Simulation summary

ZnZrBi (space group P4/nmm) by optPBE-vdW -> atomic volume 23.5 Å³/atom
ZnN6 (space group C2) by optB88-vdW -> atomic volume 13.8 Å³/atom
CrAsSiO (space group P4/nmm) by r2SCAN -> atomic volume 18.3 Å³/atom
Mg4Pd2SnGe (space group P-6m2) by PBEsol -> atomic volume 18.6 Å³/atom
BaSrAlNbO6 (space group F-43m) by vdW-DF2 -> atomic volume 13.2 Å³/atom
Al2Se2Te (space group I4_1md), -1.5% [100] uniaxial strain by r2SCAN -> atomic volume 28.7 Å³/atom
Ti3RuAl2 (space group P4/mmm) by SevenNet-0 (machine-learned potential) -> atomic volume 15.8 Å³/atom
Ga3AlN3P (space group P3m1) by SG4 -> atomic volume 13.1 Å³/atom
B4N2AsP (space group Pm) by r2SCAN+rVV10 -> atomic volume 9.0 Å³/atom
Ti2MoAlN2 (space group Imm2), under 12 GPa by PET-MAD-S 1.6 (machine-learned potential) -> atomic volume 11.3 Å³/atom
Si4C3Ge (space group I-42m) by PET-OMAD-S (machine-learned potential) -> atomic volume 12.5 Å³/atom
Y2TiInN (space group P4/mmm) by r2SCAN+rVV10 -> atomic volume 19.9 Å³/atom
Ag2HgGeTe4 (space group I-42m) by HSE06 -> atomic volume 32.3 Å³/atom
MgZnTe2 (space group Pmc2_1), +1.2% (100) biaxial strain by PBEsol -> atomic volume 31.0 Å³/atom
ZrSe2I2 (space group C2/m), +2% (001) biaxial strain by MACE-MPA-0+D3(BJ) (machine-learned potential) -> atomic volume 32.0 Å³/atom
HfTa2Nb3C6 (space group P4/mmm) by r2SCAN+D3(BJ)-ATM -> atomic volume 11.3 Å³/atom